Simulation summary

- monoclinic HfO2 in P21/c, Ni on Hf's site, charge +2, spin 1, about C1 symmetry, nucleus: Hf with 7 O at 2.01 to 2.28 Å, 4.04 Å from the atom with the most spin: HSE06 (remark: hardly checked against measurements for such a metal; a lower, rearranged state exists; the isotropic part lacks core polarization) isotropic ¹⁷⁷Hf hyperfine coupling a -10.3 MHz, axial ¹⁷⁷Hf hyperfine coupling b (A∥ = a + 2b) 0.33 MHz